Calculated properties

formula  system  theory  remark  initial-state Ga 1s core-level binding energy shift relative to the Ga average in the defect-free film [eV]  Ga 1s binding energy shift in the initial-state approximation, relative to the same atom without the defect [eV]
amorphous GaZnO_x (Ga/Zn = 2/1)  Ga atom (bonded to 5 O; 2.58 Å from the defect) at interstitial H (charge -1; as a hydroxyl; nearest metals Ga at 2.4 Å, Ga at 2.6 Å, Ga at 2.8 Å, Ga at 2.9 Å and Ga at 3.1 Å)  r2SCAN  not checked against measurements; a learned potential made the glass; metals trap two of the electrons; without the cell's charged background, about 0.2 eV higher per unit of positive charge; with the core hole its sign may differ  0.20  0.04
amorphous GaZnO_x (Ga/Zn = 5/1)  Ga atom (bonded to 5 O; 3.36 Å from the defect) at an O vacancy holding one H (charge -1; as H on metal; the missing O was bonded to 3 Ga; nearest metals Ga at 1.6 Å, Ga at 2.1 Å, Ga at 2.2 Å, Zn at 3.2 Å and Ga at 3.6 Å)  r2SCAN  not checked against measurements; a learned potential made the glass; metals trap two of the electrons; without the cell's charged background, about 0.2 eV higher per unit of positive charge; with the core hole its sign may differ  -0.41  -0.35
amorphous 3:1:1 indium-gallium-zinc oxide  Ga atom (bonded to 4 O; 3.48 Å from the defect) at interstitial H (charge +1; as a hydroxyl; nearest metals Zn at 2.4 Å, In at 2.6 Å, In at 2.7 Å, In at 2.8 Å and In at 3.4 Å)  r2SCAN  not checked against measurements; a learned potential made the glass; without the cell's charged background, about 0.2 eV higher per unit of positive charge; with the core hole its sign may differ  0.52  0.26
amorphous InGaO_x (In/Ga = 1/5)  Ga atom (bonded to 5 O; 3.73 Å from the defect) at an O vacancy holding one H (charge -1; as H on metal; the missing O was bonded to 3 Ga; nearest metals Ga at 1.8 Å, Ga at 1.8 Å, Ga at 2.0 Å, Ga at 3.3 Å and Ga at 3.6 Å)  r2SCAN  not checked against measurements; a learned potential made the glass; metals trap two of the electrons, and in HSE06 such forms are almost never as stable as charge +1; without the cell's charged background, about 0.2 eV higher per unit of positive charge; with the core hole its sign may differ  -0.12  -0.02
amorphous InGaO_x (In/Ga = 1/2)  Ga atom (bonded to 4 O; 3.00 Å from the defect) at interstitial H (charge +1; as a hydroxyl; nearest metals Ga at 2.3 Å, Ga at 2.7 Å, In at 2.7 Å, Ga at 2.8 Å and Ga at 2.9 Å)  r2SCAN  not checked against measurements; a learned potential made the glass; includes a lasting rearrangement of the glass; without the cell's charged background, about 0.2 eV higher per unit of positive charge; with the core hole its sign may differ  0.15  0.04
Ga2O3 in the amorphous state  Ga atom (bonded to 4 O; to 5 O without the defect; 2.08 Å from the defect) at an O vacancy (charge +2; the missing O was bonded to 4 Ga; nearest metals Ga at 2.1 Å, Ga at 2.1 Å, Ga at 2.3 Å, Ga at 2.4 Å and Ga at 3.1 Å)  r2SCAN  not checked against measurements; a learned potential made the glass; without the cell's charged background, about 0.2 eV higher per unit of positive charge; with the core hole its sign may differ  0.51  0.68
InGaZnO4 in the amorphous state  Ga atom (bonded to 4 O; 3.26 Å from the defect) at interstitial H (charge -1; as H on metal; nearest metals Ga at 1.7 Å, Zn at 1.7 Å, Zn at 2.7 Å, Ga at 3.3 Å and Ga at 3.3 Å)  r2SCAN  not checked against measurements; a learned potential made the glass; usually not the lowest form at this charge; includes a lasting rearrangement of the glass; without the cell's charged background, about 0.2 eV higher per unit of positive charge; with the core hole its sign may differ  -0.17  -0.07
amorphous InGaO_x (In/Ga = 1/1)  Ga atom (bonded to 5 O; 2.61 Å from the defect) at an O vacancy with one H 2.4 Å away (charge -1; as H on metal; the missing O was bonded to 1 In and 2 Ga; the metals nearest to the vacant site are Ga at 1.3 Å, In at 1.9 Å, Ga at 2.2 Å, Ga at 3.6 Å and In at 3.6 Å)  r2SCAN  not checked against measurements; a learned potential made the glass; metals trap two of the electrons, and in HSE06 such forms are almost never as stable as charge +1; without the cell's charged background, about 0.2 eV higher per unit of positive charge; with the core hole its sign may differ  -0.45  -0.60
amorphous In-Ga-Zn oxide (In:Ga:Zn = 2:3:1)  Ga atom (bonded to 6 O; to 5 O without the defect; 2.05 Å from the defect) at an O vacancy (charge +2; the missing O was bonded to 1 In, 2 Ga and 1 Zn; nearest metals In at 2.0 Å, Ga at 2.0 Å, Zn at 2.2 Å, Ga at 2.4 Å and Ga at 3.4 Å)  r2SCAN  not checked against measurements; a learned potential made the glass; includes a lasting rearrangement of the glass; without the cell's charged background, about 0.2 eV higher per unit of positive charge; with the core hole its sign may differ  0.02  -0.10
amorphous GaZnO_x (Ga/Zn = 1/1)  Ga atom (bonded to 4 O; 3.48 Å from the defect) at an O vacancy (charge 0; the missing O was bonded to 2 Ga and 1 Zn; nearest metals Ga at 1.2 Å, Ga at 1.7 Å, Zn at 2.7 Å, Ga at 3.1 Å and Zn at 3.3 Å)  r2SCAN  not checked against measurements; a learned potential made the glass; with the core hole its sign may differ  -0.26  0.14